Calculations on a Zn atom (bonded to 4 O at 1.95 to 2.02 Å) in amorphous indium gallium zinc oxide with an atomic ratio of In:Ga:Zn = 2:1:3 (melt-quench model no. 5, without defects) with LAK on r2SCAN geometries (remark: such values missed their lab check; a learned potential made the glass) yield a quadrupole coupling C_Q of ⁶⁷Zn of 19.9 MHz.
With DFT (r2SCAN), we obtain for a Zn atom (with a share of the trapped electrons; neighbours O at 1.96 and 1.98 Å; nearest metal Zn at 2.35 Å; 3.87 Å from the defect) at interstitial H (charge -1; as a hydroxyl; nearest metals Zn at 2.4 Å, Zn at 2.5 Å, Zn at 2.6 Å, Zn at 2.6 Å and Zn at 2.8 Å) in amorphous Ga-Zn oxide (Ga:Zn = 1:5) (remark: such values missed their lab check; a learned potential made the glass; it may ionize in a larger cell; metals trap two of the electrons, and in HSE06 such forms are almost never as stable as charge +1; includes a lasting rearrangement of the glass) a quadrupole coupling C_Q of ⁶⁷Zn of 42.4 MHz and a field-gradient asymmetry η of 0.21.
Calculations on a Zn atom (bonded to 4 O; 3.48 Å from the defect) at interstitial H (charge -1; as H on metal; nearest metals Zn at 1.6 Å, Zn at 1.7 Å, Zn at 2.9 Å, Zn at 3.1 Å and Zn at 3.2 Å) in amorphous indium gallium zinc oxide with an atomic ratio of In:Ga:Zn = 1:3:6 with DFT (r2SCAN) (remark: such values missed their lab check; a learned potential made the glass; usually not the lowest form at this charge; includes a lasting rearrangement of the glass) yield a quadrupole coupling C_Q of ⁶⁷Zn of 12.0 MHz and a field-gradient asymmetry η of 0.89.
With LAK on r2SCAN geometries, we obtain for a Zn atom (bonded to 4 O; 3.55 Å from the defect) at an O vacancy holding one H (charge +1; as H on metal; the missing O was bonded to 1 In and 2 Ga; nearest metals Ga at 1.6 Å, In at 2.5 Å, Ga at 2.8 Å, Ga at 2.8 Å and In at 3.2 Å) in amorphous indium gallium zinc oxide with an atomic ratio of In:Ga:Zn = 2:3:1 (remark: such values missed their lab check; a learned potential made the glass; includes a lasting rearrangement of the glass) a quadrupole coupling C_Q of ⁶⁷Zn of 36.2 MHz.
With HSE06 on r2SCAN geometries, we obtain for a Zn atom (bonded to 4 O; 3.99 Å from the defect) (the lower in coupling of 2 such) at an O vacancy with one H 3.9 Å away (charge -1; as H on metal; the missing O was bonded to 1 In and 3 Zn; the metals nearest to the vacant site are Zn at 1.5 Å, Zn at 1.7 Å, Zn at 1.8 Å, Zn at 2.6 Å and Zn at 2.9 Å) in amorphous indium-zinc oxide (1:3 In:Zn) (remark: such values missed their lab check; a learned potential made the glass; metals trap two of the electrons, and in HSE06 such forms are almost never as stable as charge +1) a quadrupole coupling C_Q of ⁶⁷Zn of -21.5 MHz.
Calculations on a Zn atom (bonded to 4 O; 3.52 Å from the defect) at an O vacancy (charge 0; the missing O was bonded to 2 Ga and 2 Zn; nearest metals Ga at 1.3 Å, Zn at 1.8 Å, Zn at 2.0 Å, Ga at 2.4 Å and Ga at 3.2 Å) in amorphous In-Ga-Zn oxide (In:Ga:Zn = 1:2:1) with LAK on r2SCAN geometries (remark: such values missed their lab check; a learned potential made the glass; includes a lasting rearrangement of the glass) yield a quadrupole coupling C_Q of ⁶⁷Zn of 12.4 MHz.
Calculations on a Zn atom (bonded to 4 O and 1 H; to 4 O without the defect; 1.78 Å from the defect) at interstitial H (charge -1; as H on metal; nearest metals Ga at 1.7 Å, Zn at 1.8 Å, Zn at 2.3 Å, Ga at 2.4 Å and Ga at 3.5 Å) in amorphous indium gallium zinc oxide with an atomic ratio of In:Ga:Zn = 1:1:2 with DFT (r2SCAN) (remark: such values missed their lab check; a learned potential made the glass; usually not the lowest form at this charge) yield a quadrupole coupling C_Q of ⁶⁷Zn of 14.3 MHz and a field-gradient asymmetry η of 0.64.
Calculations on a Zn atom (neighbours O at 1.85 and 1.94 Å; H at 1.58 Å; nearest metal Zn at 2.88 Å; 1.58 Å from the defect) at an O vacancy with one H 2.0 Å away (charge -1; as H on metal; the missing O was bonded to 1 In and 3 Zn; the metals nearest to the vacant site are In at 1.6 Å, Zn at 1.9 Å, Zn at 2.1 Å, Zn at 2.6 Å and Zn at 3.3 Å) in amorphous indium-zinc oxide (1:1 In:Zn) with DFT (r2SCAN) (remark: such values missed their lab check; a learned potential made the glass; it may ionize in a larger cell; metals trap two of the electrons, and in HSE06 such forms are almost never as stable as charge +1) yield a quadrupole coupling C_Q of ⁶⁷Zn of 54.7 MHz and a field-gradient asymmetry η of 0.48.